DFT results

- underdense amorphous InGaZnO<sub>4</sub> of density 5.53 g/cm³, O atom (bonded to 1 In, 1 Ga and 1 Zn at 1.87 to 2.11 Å), defect-free quenched configuration #4: r2SCAN with semicore states (remark: such values missed their lab check; a learned potential made the glass) C_Q(¹⁷O) 5.16 MHz
- amorphous In-Ga-Zn-O (In:Ga:Zn = 1:3:2), O atom (bonded to 1 In, 1 Ga and 1 Zn at 1.86 to 2.14 Å), defect-free quenched configuration #5: r2SCAN with semicore states (remark: such values missed their lab check; a learned potential made the glass) C_Q(¹⁷O) 5.40 MHz
- In<sub>2</sub>O<sub>3</sub> in the amorphous phase, O atom (bonded to 4 In at 2.11 to 2.30 Å) (the higher in coupling of 2 such), defect-free quenched configuration #3: r2SCAN with semicore states (remark: such values missed their lab check; a learned potential made the glass) C_Q(¹⁷O) 2.27 MHz
- amorphous In-Ga-Zn-O (In:Ga:Zn = 3:2:1), O atom (bonded to 1 In, 1 Ga and 1 Zn at 1.92 to 2.06 Å), defect-free quenched configuration #2: DFT (r2SCAN) (remark: such values missed their lab check; a learned potential made the glass) C_Q(¹⁷O) 4.47 MHz, asymmetry η<sub>Q</sub> of the quadrupole coupling tensor 0.22
- amorphous In-Ga-O with In:Ga = 3:1, O atom (bonded to 3 In at 2.02 to 2.07 Å), defect-free quenched configuration #4: DFT (r2SCAN) (remark: such values missed their lab check; a learned potential made the glass) C_Q(¹⁷O) 5.91 MHz, asymmetry η<sub>Q</sub> of the quadrupole coupling tensor 0.01
- amorphous In-Ga-Zn-O (In:Ga:Zn = 4:2:3), O atom (bonded to 3 In; 3.92 Å from the defect) at interstitial H (charge -1; as a hydroxyl; nearest metals Ga at 2.2 Å, Zn at 2.2 Å, Ga at 2.5 Å, Zn at 2.6 Å and In at 3.1 Å): DFT (r2SCAN) (remark: such values missed their lab check; a learned potential made the glass; metals trap two of the electrons, and in HSE06 such forms are almost never as stable as charge +1; includes a lasting rearrangement of the glass) C_Q(¹⁷O) 5.32 MHz, asymmetry η<sub>Q</sub> of the quadrupole coupling tensor 0.12
- amorphous In-Ga-Zn-O (In:Ga:Zn = 1:1:4), O atom (bonded to 1 In, 1 Ga and 2 Zn; 3.96 Å from the defect) at interstitial H (charge +1; as a hydroxyl; nearest metals Zn at 2.5 Å, Zn at 2.5 Å, In at 2.6 Å, Zn at 2.7 Å and In at 2.7 Å): HSE06 on r2SCAN geometries (remark: such values missed their lab check; a learned potential made the glass; includes a lasting rearrangement of the glass) C_Q(¹⁷O) 3.93 MHz
- amorphous In-Ga-Zn-O (In:Ga:Zn = 2:1:1), O atom (bonded to 3 In; 3.00 Å from the defect) at an O vacancy holding one H (charge -1; as H on metal; the missing O was bonded to 4 In; nearest metals In at 1.9 Å, In at 2.4 Å, In at 2.7 Å, In at 2.9 Å and In at 3.5 Å): HSE06 on r2SCAN geometries (remark: such values missed their lab check; a learned potential made the glass; it may ionize in a larger cell; metals trap two of the electrons, and in HSE06 such forms are almost never as stable as charge +1) C_Q(¹⁷O) 4.51 MHz
- amorphous In-Ga-Zn-O (In:Ga:Zn = 5:1:6), O atom (bonded to 1 In and 2 Zn at 1.93 to 2.09 Å), defect-free quenched configuration #3: LAK on r2SCAN geometries (remark: such values missed their lab check; a learned potential made the glass) C_Q(¹⁷O) -4.76 MHz
- amorphous In-Ga-Zn-O (In:Ga:Zn = 1:2:1), O atom (bonded to 2 Ga and 1 Zn; 3.08 Å from the defect) at interstitial H (charge -1; as H on metal; nearest metals Ga at 1.6 Å, Ga at 2.4 Å, Ga at 2.7 Å, Ga at 2.8 Å and Zn at 3.4 Å): LAK on r2SCAN geometries (remark: such values missed their lab check; a learned potential made the glass; usually not the lowest form at this charge) C_Q(¹⁷O) 5.16 MHz
- amorphous In-Ga-O with In:Ga = 1:5, O atom (bonded to 3 Ga at 1.83 to 2.06 Å), defect-free quenched configuration #2: DFT (r2SCAN) (remark: such values missed their lab check; a learned potential made the glass) C_Q(¹⁷O) 5.65 MHz, asymmetry η<sub>Q</sub> of the quadrupole coupling tensor 0.38
- amorphous In-Ga-Zn-O (In:Ga:Zn = 2:2:1), O atom (bonded to 1 In, 1 Ga and 1 Zn at 1.84 to 2.14 Å), defect-free quenched configuration #5: DFT (r2SCAN) (remark: such values missed their lab check; a learned potential made the glass) C_Q(¹⁷O) 3.97 MHz, asymmetry η<sub>Q</sub> of the quadrupole coupling tensor 0.43
- Ga<sub>2</sub>O<sub>3</sub> in the amorphous phase, O atom (bonded to 2 Ga; to 4 Ga without the defect; 1.98 Å from the defect) at an O vacancy (charge +2; the missing O was bonded to 4 Ga; nearest metals Ga at 1.9 Å, Ga at 2.1 Å, Ga at 2.4 Å, Ga at 2.6 Å and Ga at 3.1 Å): HSE06 on r2SCAN geometries (remark: such values missed their lab check; a learned potential made the glass) C_Q(¹⁷O) 5.02 MHz
- amorphous In-Ga-Zn-O (In:Ga:Zn = 1:1:2), O atom (bonded to 1 Ga and 2 Zn; 2.68 Å from the defect) at an O vacancy holding one H (charge -1; as H on metal; the missing O was bonded to 1 In, 1 Ga and 2 Zn; nearest metals Zn at 2.0 Å, Ga at 2.0 Å, In at 2.1 Å, Zn at 2.3 Å and Zn at 3.4 Å): DFT (r2SCAN) (remark: such values missed their lab check; a learned potential made the glass; it may ionize in a larger cell; metals trap two of the electrons, and in HSE06 such forms are almost never as stable as charge +1) C_Q(¹⁷O) 3.83 MHz, asymmetry η<sub>Q</sub> of the quadrupole coupling tensor 0.15
- amorphous In-Ga-Zn-O (In:Ga:Zn = 2:3:1), O atom (bonded to 3 In and 1 Zn at 2.13 to 2.22 Å), defect-free quenched configuration #1: LAK on r2SCAN geometries (remark: such values missed their lab check; a learned potential made the glass) C_Q(¹⁷O) 2.32 MHz
- amorphous In-Ga-Zn-O (In:Ga:Zn = 5:1:3), O atom (bonded to 2 In and 1 Ga; 3.44 Å from the defect) at an O vacancy holding one H (charge +1; as H on metal; the missing O was bonded to 1 Ga and 2 Zn; nearest metals Ga at 1.9 Å, Zn at 2.0 Å, Zn at 2.3 Å, In at 3.0 Å and Ga at 3.4 Å): DFT (r2SCAN) (remark: such values missed their lab check; a learned potential made the glass; the sign means little, as η is near 1) C_Q(¹⁷O) -4.51 MHz, asymmetry η<sub>Q</sub> of the quadrupole coupling tensor 0.90
- amorphous In-Ga-Zn-O (In:Ga:Zn = 2:1:3), O atom (bonded to 1 In and 3 Zn; 3.21 Å from the defect) at interstitial H (charge -1; as a hydroxyl; nearest metals Zn at 2.5 Å, Zn at 2.6 Å, In at 2.7 Å, In at 2.9 Å and Zn at 2.9 Å): HSE06 on r2SCAN geometries (remark: such values missed their lab check; a learned potential made the glass; it may ionize in a larger cell; metals trap two of the electrons, and in HSE06 such forms are almost never as stable as charge +1) C_Q(¹⁷O) 2.74 MHz
- amorphous In-Ga-Zn-O (In:Ga:Zn = 2:1:2), O atom (bonded to 1 In, 1 Ga and 1 Zn; 2.53 Å from the defect) at an O vacancy (charge 0; the missing O was bonded to 2 Ga and 1 Zn; nearest metals Ga at 1.4 Å, Ga at 1.7 Å, Zn at 2.0 Å, Zn at 3.0 Å and In at 3.2 Å): HSE06 on r2SCAN geometries (remark: such values missed their lab check; a learned potential made the glass) C_Q(¹⁷O) 5.03 MHz
- amorphous In-Ga-Zn oxide (In:Ga:Zn = 1:3:6), O atom (bonded to 1 Ga and 3 Zn; 3.04 Å from the defect) at an O vacancy holding one H (charge -1; as H on metal; the missing O was bonded to 2 Ga and 2 Zn; nearest metals Ga at 1.8 Å, Ga at 2.2 Å, Zn at 2.4 Å, Zn at 2.6 Å and Zn at 2.9 Å): DFT (r2SCAN) (remark: such values missed their lab check; a learned potential made the glass; metals trap two of the electrons, and in HSE06 such forms are almost never as stable as charge +1) C_Q(¹⁷O) -2.56 MHz, asymmetry η<sub>Q</sub> of the quadrupole coupling tensor 0.66
- amorphous In-Ga-Zn-O (In:Ga:Zn = 3:1:2), O atom (bonded to 3 In and 1 Zn at 2.12 to 2.24 Å), defect-free quenched configuration #7: LAK on r2SCAN geometries (remark: such values missed their lab check; a learned potential made the glass) C_Q(¹⁷O) -2.92 MHz
- amorphous In-Ga oxide (In:Ga = 1:1), O atom (bonded to 1 In and 2 Ga; 2.90 Å from the defect) at an O vacancy (charge 0; the missing O was bonded to 1 In and 2 Ga; nearest metals Ga at 1.4 Å, Ga at 1.6 Å, In at 2.6 Å, In at 3.8 Å and In at 3.9 Å): LAK on r2SCAN geometries (remark: such values missed their lab check; a learned potential made the glass) C_Q(¹⁷O) 4.35 MHz
- amorphous In-Ga-O with In:Ga = 1:2, O atom (bonded to 1 In and 2 Ga; 2.43 Å from the defect) at interstitial H (charge -1; as a hydroxyl; nearest metals Ga at 2.3 Å, Ga at 2.5 Å, In at 2.7 Å, Ga at 2.9 Å and In at 3.1 Å): HSE06 on r2SCAN geometries (remark: such values missed their lab check; a learned potential made the glass; metals trap two of the electrons, and in HSE06 such forms are almost never as stable as charge +1) C_Q(¹⁷O) 4.96 MHz
- amorphous Ga-Zn oxide (Ga:Zn = 1:2), O atom (bonded to 2 Ga and 1 Zn at 1.83 to 1.97 Å), defect-free, quenched sample 2: HSE06 on r2SCAN geometries (remark: such values missed their lab check; a learned potential made the glass) C_Q(¹⁷O) 4.14 MHz
- amorphous In-Zn-O with In:Zn = 1:2, O atom (bonded to 1 In and 3 Zn; 3.02 Å from the defect) at interstitial H (charge -1; as H on metal; nearest metals Zn at 1.6 Å, Zn at 1.8 Å, Zn at 2.3 Å, Zn at 3.1 Å and In at 3.3 Å): DFT (r2SCAN) (remark: such values missed their lab check; a learned potential made the glass; usually not the lowest form at this charge; includes a lasting rearrangement of the glass) C_Q(¹⁷O) -1.54 MHz, asymmetry η<sub>Q</sub> of the quadrupole coupling tensor 0.63